Formula	Space group	Method	Highest linear electro-optical (Pockels) coefficient [pm/V]	Largest EO figure of merit n³r [pm/V]	Maximum electro-optic figure of merit n³r/ε (ε along the field) [pm/V]
BiAsN	Cm, #8	r2SCAN and r2SCAN+rVV10	6.22	289	23.6
AgInSiS<sub>4</sub>	I-4, #82	r2SCAN	6.07	76.5	8.81
PtS2	P63mc	r2SCAN and r2SCAN+rVV10	5.17	108	14.2
CaAl2Si6O16	P1	r2SCAN	1.01	3.59	0.72
Ca<sub>2</sub>MgAsP	Cmc2<sub>1</sub>, #36	r2SCAN	1.14	22.9	1.59
InAsS<sub>4</sub>	I-4, #82	r2SCAN and r2SCAN+rVV10	8.61	112	13.1
Sr<sub>4</sub>OI<sub>6</sub>	P6<sub>3</sub>mc, #186	r2SCAN and r2SCAN+rVV10	0.85	6.59	0.71
anti-Ruddlesden-Popper Sr<sub>4</sub>Sb<sub>2</sub>O	I4/mmm, #139	r2SCAN+rVV10	0.00	0.00	0.00